GGA-PBE predicts that Rb2MnHgF6 (space group Fm-3m) has an enthalpy of formation of -2.34 eV per atom.
MACE-MPA-0 (machine-learned potential) predicts that the neutral point defect Va_N in Be₂YN₂Br (space group #187) (pure-element reservoirs, 24-atom supercell) has an E_form of 2.10 eV.
PBEsol+D3 predicts that a 2D form of antimonselite (Sb₂Se₃) (N = 2 layers) has an electron band mass of 0.19 m_0.
LDA predicts that the (10-10) surface of TiSe (space group #194) (d_slab = 11.6 Å) (remark: doubtful: it includes the strain energy of another functional's geometry) has an E_surf of 1.20 J m-2.
r2SCAN+rVV10 predicts that the (11-20) surface of GaAlNAs (space group R3m) (5.4 Å film) has an ionisation energy of 5.27 eV.
TPSS gives Sc3AlInN5 (space group Cm) (remark: doubtful: it includes the strain energy of another functional's geometry) an enthalpy of formation of -1.34 eV per atom.
r²SCAN predicts that the (010) surface of HfWO₄ (space group #65) (d_slab = 3.5 Å) (remark: doubtful: it includes the strain energy of another functional's geometry) has an E_surf of 1.31 J m-2.
GGA-PBEsol predicts that GeSi2O6 (space group C222) has a volume of 14.7 Å³/atom.
GGA-PBE gives the neutral point defect Va_Ge (site 7 of 11) in Ge₁₁Si₄C (space group #6) (pure-element reservoirs, 32-atom supercell) an E_form of 2.15 eV.
rigid-ion Morse (force field) predicts that the (100) surface of theta-Al₂O₃ (d_slab = 11.5 Å) has an E_surf of 1.72 J m-2. Measurements on Al2O3 (phase not stated) find a mean surface energy of 0.9 J/m².
PBE+D3(BJ) gives a 2D form of ordered Hf₀.₅Zr₀.₅SSe (space group #8) (1L) an average nearest-neighbor distance of 2.586 Å, a height difference Δz between the highest and lowest atoms of 3.049 Å, an a of 3.687 Å and a lattice constant b of 6.378 Å.
optB88-vdW predicts that the (110) surface of TiCo (space group #221) (d_slab = 12.5 Å) (remark: doubtful: it includes the strain energy of another functional's geometry) has an E_surf of 1.90 J m-2.
GGA-PBE predicts that ordered Ga₀.₂₅Al₀.₇₅P₀.₂₅Sb₀.₂₅As₀.₅ (space group #38) has a bulk elastic modulus of 64 GPa.
GGA-PBE predicts that a neutral Ga vacancy (site 3 of 3) in Ga3AlS6 (space group Cm) (30-atom cell) has an average outward displacement of the defect's nearest neighbors of -0.100 Å and a largest host-atom relaxation distance of 0.994 Å.
GGA-PBE predicts that a sheet of ZnPbO2 (remark: doubtful) has an ionisation energy of 3.93 eV.
GGA-PBE predicts that wurtzite ZnS (space group #186) has an a of 3.846 Å and a lattice parameter c of 6.308 Å. Experimentally, ZnS (P63mc) has a = 3.822, c = 6.26 Å (wurtzite, 300 K).
r2SCAN+rVV10 gives the (111) surface of W (space group #229) (d_slab = 3.6 Å) a mean density of states in a window of roughly ±0.2 eV centred on EF of 1.500 states/eV per atom.
PET-MAD-S 1.6 (machine-learned potential) predicts that the neutral point defect Ag_Ca in CaAg (space group #63) (supercell of 24 atoms, under silver-rich conditions) has an E_form of 0.60 eV.
GGA-PBEsol gives CsK₂TeH (space group #123) a theoretical density of 3.402 g/cc, an average nearest-neighbor distance of 2.957 Å, a mean separation ⟨d⟩ between potassium and its 2 closest neighbors of 2.710 Å and a mean separation ⟨d⟩ between cesium and its 2 closest neighbors of 2.823 Å.
GGA-PBE predicts that the neutral point defect Si_W in WTi₃Si₄ (space group #25) (32-atom simulation cell) has an average outward displacement of the defect's nearest neighbors of -0.003 Å and a largest host-atom relaxation distance of 0.138 Å.
GGA-PBE gives B3N2As (space group Imm2) an a of 2.860 Å, a lattice constant b of 8.619 Å, a lattice parameter c of 4.046 Å, a theoretical density of 4.508 g/cc, an average nearest-neighbor distance of 1.668 Å and a smallest interatomic separation of 1.604 Å.
PET-OMAD-S (machine-learned potential) predicts that V₂CSi (space group #166) has an enthalpy of formation of -0.57 eV per atom.
GGA-PBEsol predicts that the neutral point defect C_N in Nb₂CN (space group #25) (32-atom simulation cell) has an average outward displacement of the defect's nearest neighbors of 0.000 Å and a largest host-atom relaxation distance of 0.011 Å.
RPBE predicts that the (001) surface of ordered Al₀.₅Ga₀.₅P (space group #59) (d_slab = 14.4 Å) has a vacuum work function of 4.74 eV.